Calculated properties

[DFT-PBEsol] Ca2Ni3CuSiGe in No. 156: enthalpy of formation = -0.5 eV/atom
[PBEsol+SOC] LaMn2GeSi in I4mm, +1.5% biaxial strain in the (001) plane: net magnetic moment μ = 0.7 μ_B/atom
[optB88-vdW] ferroelectric thiourea (thiocarbamide): computed smallest valence-to-conduction band gap at the same k-point = 3.382 eV
[r2SCAN+D3(BJ)] Bi3AsS2Te4 in R3m: enthalpy of formation = -0.2 eV/atom
[PBE0] Ba4GeBr10 in No. 87: computed smallest valence-to-conduction band gap at the same k-point = 4.750 eV
[rev-vdW-DF2] ZrSnPt2Se8 in No. 10: atomic volume = 23 A^3/atom
[PBE+U] CuMnOF3 in No. 4: enthalpy of formation = -2.1 eV/atom
[DFT-PBEsol] rock-salt barium monosulfide, (111) in-plane biaxial strain of +0.8%: ΔE vs. the undeformed cell = 0.828 meV per atom, average in-plane stress (tensile positive) = 0.564 GPa
[DFT-r2SCAN] KGa6 in No. 221: compression modulus = 35 GPa
[DFT-r2SCAN] VFeIr2 in No. 47 (remark: doubtful): mass density = 15.06 g/cm3, average nearest-neighbor distance = 2.636 Å, unit-cell parameter a = 2.784 Å, unit-cell parameter b = 3.542 Å, cell parameter along the c axis = 5.493 Å, ⟨d_NN⟩ (V site, 12-fold coordination) = 2.683 Å
[DFT-r2SCAN] MgGaAlSe2STe in No. 1: atomic volume = 26 A^3/atom
[DFT-PBEsol] ordered Mg0.5Cd0.5O in No. 129: compression modulus = 147 GPa
[EAM (force field)] TiWCo9Cu in No. 160: atomic volume = 12 A^3/atom
[PET-OMat-S+D3(BJ) (machine-learned potential)] InGaAlSe3 in Cm: G_Hill = 14.31 GPa, VRH Young's modulus = 36.13 GPa, VRH Poisson's ratio = 0.262
[PET-MAD-S 1.6 (machine-learned potential)] Ti4GeC2Se in No. 187: minimum optical phonon frequency ω_min at the Γ point (imaginary modes negative) = 101.3 cm-1
[vdW-DF2] FePt4Ni4 in I4/mmm, -2.4% uniaxial strain along [100]: net magnetic moment μ = 0.7 μ_B/atom
[WC] PbSn4O9 in No. 5: atomic volume = 16 A^3/atom
[DFT-PBEsol] Sc6Zn6In2Sn in C2/m: enthalpy of formation = -0.5 eV/atom
[DFT-HSE06] CoPd7 in No. 225, keeping the CoFe7 lattice: compression modulus = 368 GPa
[DFT-HSE06] YCoF6 in R-3, on the lattice of InCoF6: net magnetic moment μ = 0.5 μ_B/atom
[MACE-MPA-0 (machine-learned potential)] K2MoF6 in No. 164: minimum optical phonon frequency ω_min at the Γ point (imaginary modes negative) = -58.57 cm-1
[DD-RSH-CAM] Ba2SrCl6 in No. 189: computed smallest valence-to-conduction band gap at the same k-point = 7.152 eV
[DFT-r2SCAN] Cs3RuO4 in No. 139: net magnetic moment μ = 0.1 μ_B/atom
[DFT-PBEsol] TaRu3 in No. 25, keeping the CrRu3 lattice: electronic density of states near the Fermi level (within about 0.2 eV) = 0.962 states/eV per atom, average v_F = 4.052 10⁵ m/s
[SevenNet-l3i5+D3(BJ) (machine-learned potential)] CaSnSb2O8 in No. 12: compression modulus = 160 GPa
[PBEsol+DMFT] Mo3Pt3Co2 in Pmm2, +3% shear strain between [001] and [100]: maximum dynamically screened moment of a d shell in the paramagnetic state = 0.752 μ_B, highest instantaneous on-site magnetic moment of the d electrons = 1.778 μ_B, effective mass enhancement = 1.724
[PBEsol+DMFT] RbCrSe2O8 in No. 147, keeping the RbCrS2O8 lattice: computed bandgap energy = 3.2 eV
[LC-ωPBE] AuSi6F5 in Cmcm (remark: doubtful): strong-absorption onset (α = 10 μm⁻¹) = 5.490 eV, spectral reflectance at 589 nm = 11.69 %, real refractive index (589 nm) = 2.039, Im(ñ) at 589 nm = 0.000, real refractive index (193 nm) = 2.717, Im(ñ) at 193 nm = 2.433
[BEEF-vdW] Cu2VGaO4 in No. 187: atomic volume = 12 A^3/atom
[PBEsol+DMFT] hexagonal iron monogermanide: maximum dynamically screened moment of a d shell in the paramagnetic state = 1.194 μ_B, highest instantaneous on-site magnetic moment of the d electrons = 2.016 μ_B, effective mass enhancement = 2.932
[DFT-r2SCAN] ordered Sr0.5Ca1.5ZnNAs in No. 6: electron band mass = 0.74 m_0
[r2SCAN+rVV10] W2Mo2Se3Te5 in P3m1, -1.5% biaxial strain in the (0001) plane: electron band mass = 0.51 m_0